Computed values

According to r2SCAN ΔSCF on r2SCAN+rVV10 geometries, an O atom (in CO2; bonded to C, and to Si of the surface) of reacted CO2 (turned into C2H3O2 (with CH3 from the slab, on Si)) on CH3-functionalized α-cristobalite SiO2(101) with 4.9 Si–CH3 sites/nm² (surface coverage 0.61 nm⁻²) (remark: its lab check passed, but had no case like this; other products may be lower) has an O 1s core-level binding energy (CLBE, from the surface's pre-adsorption vacuum level, aligned to one measured peak) of 537.96 eV, a ΔBE(O 1s) vs. the substrate peak of 1.14 eV, an initial-state component of the O 1s binding energy shift with respect to the substrate line of 1.12 eV and an O 1s final-state shift vs. the substrate line of 0.02 eV.